First-principles data

Formula	Functional	Remark	Result
gaseous Al(NMe2)3	r²SCAN+rVV10	-	association energy of two monomers per dimer, negative if bound -2.11 eV
the gas-phase dissociation SnH2(CO)⁺ → SnH2⁺ (as loosely held pieces) + CO	ωB97M-V//ωB97X-D3(BJ)	not checked against measurements	dissociation energy at 0 K -0.05 eV